harmonic transition-state theory on optB88-vdW//rev-vdW-DF2 predicts that the reaction Al(N(CH3)2)2(Cp)* → Al(N(CH3)2)2* + (Cp)* on Al-terminated γ-TiAl(110) (remark: the same calculation in rev-vdW-DF2 missed its lab check on barriers) has a log10 of the forward rate constant in s⁻¹ (200 °C) of 10.0, a log10 of the forward rate constant in s⁻¹ (300 °C) of 10.5, a log10 of the forward rate constant in s⁻¹ (400 °C) of 10.9, a log10 of the backward rate constant in s⁻¹ (300 °C, per site at unit coverages) of 6.8 and a log10 of the reaction probability per collision from the gas (300 °C) of 0.0.